Simulation summary

LDA predicts that rocksalt mercury(II) oxide has a mean carrier speed at the Fermi energy of 3.281 10⁵ m/s.